{"compound": "AlB2-type HfB2", "space_group": "P6/mmm", "system": "Fe substituting for Hf, 1 in 8", "method": "SCAN", "remark": "doubtful: it includes the strain energy of another functional's geometry", "substitution energy E_sub [eV]": 4.9}